monoclinic C15H19NO3 [P2_1, #4]; r²SCAN+rVV10 shifted to the HSE06 gap; direct absorption onset at α = 1 μm⁻¹: 5.37 eV; calculated offset of the absorption onset above the band gap: 0.01 eV; direct absorption onset at α = 10 μm⁻¹: 5.95 eV; direct-transition absorption coefficient α(589 nm): 0.00 per μm; limiting efficiency of a 0.5-micrometre-thick solar cell based on the direct absorption spectrum: 0.0 %
monoclinic ZnBrF [P2_1/c, #14]; r²SCAN+rVV10 shifted to the HSE06 gap; direct absorption onset at α = 1 μm⁻¹: 5.24 eV; calculated offset of the absorption onset above the band gap: 0.17 eV; direct absorption onset at α = 10 μm⁻¹: 5.83 eV; direct-transition absorption coefficient α(589 nm): 0.00 per μm; limiting efficiency of a 0.5-micrometre-thick solar cell based on the direct absorption spectrum: 0.0 %
rhombohedral Rb4PmAc3O8 [R-3m, #166]; r²SCAN shifted to the HSE06 gap (remark: 4f levels left out); direct absorption onset at α = 1 μm⁻¹: 4.55 eV; calculated offset of the absorption onset above the band gap: 0.26 eV; direct absorption onset at α = 10 μm⁻¹: 5.15 eV; direct-transition absorption coefficient α(589 nm): 0.00 per μm; limiting efficiency of a 0.5-micrometre-thick solar cell based on the direct absorption spectrum: 0.0 %
monoclinic CsCrP2S7 [C2, #5]; r²SCAN shifted to the HSE06 gap; direct absorption onset at α = 1 μm⁻¹: 3.16 eV; calculated offset of the absorption onset above the band gap: 0.06 eV; direct absorption onset at α = 10 μm⁻¹: 3.78 eV; direct-transition absorption coefficient α(589 nm): 0.00 per μm; limiting efficiency of a 0.5-micrometre-thick solar cell based on the direct absorption spectrum: 2.9 %
YAg2F5 [Pnma]; r²SCAN shifted to the HSE06 gap; direct absorption onset at α = 1 μm⁻¹: 4.73 eV; calculated offset of the absorption onset above the band gap: 0.96 eV; direct absorption onset at α = 10 μm⁻¹: 6.60 eV; direct-transition absorption coefficient α(589 nm): 0.00 per μm; limiting efficiency of a 0.5-micrometre-thick solar cell based on the direct absorption spectrum: 0.0 %
Rb3ErY2Se6 [C2/m]; r²SCAN+rVV10 shifted to the HSE06 gap (remark: 4f levels left out); direct absorption onset at α = 1 μm⁻¹: 3.58 eV; calculated offset of the absorption onset above the band gap: 0.82 eV; direct absorption onset at α = 10 μm⁻¹: 3.65 eV; direct-transition absorption coefficient α(589 nm): 0.00 per μm; limiting efficiency of a 0.5-micrometre-thick solar cell based on the direct absorption spectrum: 0.7 %
Rb2KGaCl6 [P-3m1]; r²SCAN+rVV10 shifted to the HSE06 gap; direct absorption onset at α = 1 μm⁻¹: 5.07 eV; calculated offset of the absorption onset above the band gap: 0.29 eV; direct absorption onset at α = 10 μm⁻¹: 5.82 eV; direct-transition absorption coefficient α(589 nm): 0.00 per μm; limiting efficiency of a 0.5-micrometre-thick solar cell based on the direct absorption spectrum: 0.0 %
monoclinic C7H9N3S [P2_1/c, #14]; r²SCAN+rVV10 shifted to the HSE06 gap; direct absorption onset at α = 1 μm⁻¹: 4.41 eV; calculated offset of the absorption onset above the band gap: 0.06 eV; direct absorption onset at α = 10 μm⁻¹: 4.62 eV; direct-transition absorption coefficient α(589 nm): 0.00 per μm; limiting efficiency of a 0.5-micrometre-thick solar cell based on the direct absorption spectrum: 0.0 %